scalar-relativistic r2SCAN run on two-atom system of uncharged Na and Cr in free space, lowest electronic state found, relative to the separate atoms (remark: not checked against measurements) finished: pair interaction energy at an interatomic distance of 0.15 Å = 9247.5 eV, pair interaction energy at an interatomic distance of 0.2 Å = 5272.1 eV, pair interaction energy at an interatomic distance of 0.25 Å = 3301.1 eV, pair interaction energy at an interatomic distance of 0.3 Å = 2231.8 eV, pair interaction energy at an interatomic distance of 0.35 Å = 1570.8 eV, pair interaction energy at an interatomic distance of 0.4 Å = 1091.2 eV
scalar-relativistic CCSD(T) run on an isolated pair of neutral Li and In atoms, lowest electronic state found, relative to the separate atoms (remark: not checked against measurements) finished: pair interaction energy at an interatomic distance of 2.4 Å = -0.547 eV
scalar-relativistic ωB97M-V run on an isolated pair of neutral La and Os atoms, lowest electronic state found, relative to the separate atoms (remark: not checked against measurements) finished: pair interaction energy at an interatomic distance of 0.9 Å = 513.0 eV, pair interaction energy at an interatomic distance of 1 Å = 315.3 eV
scalar-relativistic ωB97M-V run on an isolated pair of neutral Br and Mo atoms, lowest electronic state found, relative to the separate atoms (remark: not checked against measurements) finished: pair interaction energy at an interatomic distance of 0.3 Å = 9214.8 eV, pair interaction energy at an interatomic distance of 0.35 Å = 6142.9 eV, pair interaction energy at an interatomic distance of 0.4 Å = 4288.5 eV, pair interaction energy at an interatomic distance of 0.45 Å = 3123.8 eV, pair interaction energy at an interatomic distance of 0.5 Å = 2245.9 eV, pair interaction energy at an interatomic distance of 0.6 Å = 1201.9 eV
scalar-relativistic ωB97M-V run on two-atom system of uncharged Al and Zr in free space, lowest electronic state found, relative to the separate atoms (remark: not checked against measurements) finished: pair interaction energy at an interatomic distance of 1.1 Å = 71.28 eV, pair interaction energy at an interatomic distance of 1.2 Å = 46.84 eV, pair interaction energy at an interatomic distance of 1.3 Å = 30.73 eV, pair interaction energy at an interatomic distance of 1.4 Å = 20.24 eV, pair interaction energy at an interatomic distance of 1.5 Å = 13.29 eV, pair interaction energy at an interatomic distance of 1.6 Å = 8.608 eV
scalar-relativistic MP2 run on two-atom system of uncharged Co and Zr in free space, lowest electronic state found, relative to the separate atoms (remark: not checked against measurements) finished: pair interaction energy at an interatomic distance of 0.35 Å = 4754.2 eV, pair interaction energy at an interatomic distance of 0.4 Å = 3311.4 eV, pair interaction energy at an interatomic distance of 0.45 Å = 2369.9 eV, pair interaction energy at an interatomic distance of 0.5 Å = 1727.3 eV, pair interaction energy at an interatomic distance of 0.6 Å = 971.6 eV, pair interaction energy at an interatomic distance of 0.7 Å = 529.4 eV
scalar-relativistic CCSD(T) run on two-atom system of uncharged Ca and La in free space, lowest electronic state found, relative to the separate atoms (remark: not checked against measurements; less sure, as one determinant describes the pair poorly) finished: pair interaction energy at an interatomic distance of 2.2 Å = 2.957 eV, pair interaction energy at an interatomic distance of 2.4 Å = 1.671 eV, pair interaction energy at an interatomic distance of 2.8 Å = 0.562 eV
scalar-relativistic MP2 run on two-atom system of uncharged S and Ti in free space, lowest electronic state found, relative to the separate atoms (remark: not checked against measurements) finished: pair interaction energy at an interatomic distance of 0.45 Å = 1039.6 eV, pair interaction energy at an interatomic distance of 0.5 Å = 779.7 eV, pair interaction energy at an interatomic distance of 0.6 Å = 467.0 eV, pair interaction energy at an interatomic distance of 0.7 Å = 298.6 eV, pair interaction energy at an interatomic distance of 0.8 Å = 185.3 eV, pair interaction energy at an interatomic distance of 0.9 Å = 113.0 eV